Calculated properties

With HISS, we obtain for RuFe2Al3 (P4/mmm) an average DOS within approximately ±0.2 eV of the Fermi level of 0.258 states/eV per atom, a spin polarization P close to the Fermi level of -9.40 % and a largest local magnetic moment (spin contribution) of 2.635 μB. With HSE06, we obtain for neutral As on the S site (site 4 of 4) in seligmannite (CuPbAsS3) (supercell size: 24 atoms, reference: pure elements) (remark: doubtful: it includes the strain energy of another functional's geometry) a defect formation enthalpy ΔH_f of 1.6 eV. Calculations on substitutional O on the H site (12-fold site) in Ba2H3Br (P-3m1) (doped with 16.7% oxygen) with HSE06 (remark: doubtful: the moment doesn't fit the electron count, so bands are partly filled on this k-mesh) yield a calculated largest energy gap near the Fermi level of 3.017 eV, a calculated HOMO-LUMO gap of 0.000 eV, a net spin magnetization integrated over the cell of 0.875 μB and a largest local magnetic moment (spin contribution) of 0.566 μB. Calculations on ordered SrAl0.5In0.5Bi2 (Pmma) with rSCAN yield an average DOS within approximately ±0.4 eV of the Fermi level of 0.433 states/eV per atom. With r2SCAN, we obtain for Y4BiP3S4 (I-42m) an enthalpy of formation of -1.7 eV/atom. Calculations on SrMgC4 (C2/m) with LDA (remark: doubtful: it includes the strain energy of another functional's geometry) yield a ΔH_mix relative to MgC2 (C2/m) and SrC2 (C2/m) of -2.119 meV/atom. Calculations on S substituting for N in Sc3N2 (R-3m) (1 in 14) with vdW-DF-cx yield an average DOS within approximately ±0.4 eV of the Fermi level of 0.607 states/eV per atom. Calculations on Cu substituting for Ga in hexagonal InGaO3 (P63/mmc) (1 in 6) with r2SCAN (remark: doubtful: two programs disagree under PBEsol) yield a ΔE_sub of 4.3 eV. Calculations on a sheet of 2H-CdI2 (P-3m1) (4 layers) with LDA yield an electron affinity of 4.0 eV. Calculations on K4NiPdTe4 (C2/m) with PBEsol (remark: doubtful) yield a total (electronic + ionic) dielectric constant of 12. With r2SCAN, we obtain for substitutional Nb on the Ti site (site 1 of 3) in Ti3TaAl8 (Amm2) (substitution level 1/9) a length of lattice vector a of 7.963 Å, a cell length b of 3.910 Å, a c of 12.14 Å, an average of the 12 shortest interatomic distances from the doping site of 2.834 Å and a relative variation of the volume per atom of 0.127 %. With HISS, we obtain for Ti2BN(001) surface (Cmcm) (7.5 Å thick film) (remark: doubtful: it includes the strain energy of another functional's geometry) an E_surf of 3.2 J m-2. Calculations on the (100) surface of Na2Fe2OSe2 (I4/mmm) (8.0 Å film) with HSE12s yield a largest local magnetic moment (spin contribution) of 3.554 μB. Calculations on CaYZn4(100) surface (Immm) (6.6 Å thick film) with EV93 yield an average DOS within approximately ±0.2 eV of the Fermi level of 0.861 states/eV per atom. Calculations on the (110) surface of Hf4MnFe3 (P4/mmm) (4.4 Å film) with PBEsol yield an average DOS within approximately ±0.2 eV of the Fermi level of 1.367 states/eV per atom, a spin polarization P close to the Fermi level of -47.71 % and a largest local magnetic moment (spin contribution) of 2.306 μB. Calculations on Bi5SbS4Te5 (P1) with rVV10 yield a length of lattice vector a of 4.300 Å, a cell length b of 10.32 Å and a c of 11.35 Å. Calculations on Mg4PtPdGe2(11-20) surface (P-6m2) (10.9 Å thick film) with MS-B86bl (remark: doubtful) yield an average DOS within approximately ±0.2 eV of the Fermi level of 0.222 states/eV per atom. Calculations on substitutional Tl on the In site in TiAl3-type Pd3In (I4/mmm) (substitution level 1/8) with PET-MAD-S 1.6 (machine-learned potential) yield a ΔE_sub of 1.0 eV. With PBEsol, we obtain for a (100) film of GeTe (about 12 Å thick, with Pb for the outermost Ge) an avg. NN distance r_NN of 2.986 Å, a thickness between the outermost atoms of 9.473 Å and a substituent–host nearest-neighbor distance in the film of 2.987 Å. Calculations on Na substituting for Sn in A15 Nb3Sn (Pm-3n) (25% Na) with r2SCAN yield a length of lattice vector a of 5.312 Å, an average of the 12 shortest interatomic distances from the doping site of 3.022 Å and a relative variation of the volume per atom of 0.416 %. With PBEsol, we obtain for the (10-10) surface of Y3Rh2Au3 (P-62m) (12.3 Å film) a calculated band gap of 0.0 eV. Calculations on the (001) surface of KCuS (Pnma) (9.3 Å film) with r²SCAN+D3(BJ)-ATM yield an ionization potential (IP) of 3.6 eV. Calculations on ordered Sn0.1875Ge0.4375Si0.375 (Cm) with HSE06 yield a calculated HOMO-LUMO gap of 0.085 eV. With WC, we obtain for Ba5V5O14 (P-3m1) an average DOS within approximately ±0.4 eV of the Fermi level of 0.347 states/eV per atom, a spin polarization P close to the Fermi level of 50.45 % and a largest local magnetic moment (spin contribution) of 1.917 μB.